DFT results

Within r2SCAN, a (101)-oriented surface of Ag3Ca5 (I4/mcm, No. 140) (outermost layer Ca, subsurface Ag) is found to have a work function of 2.8 eV.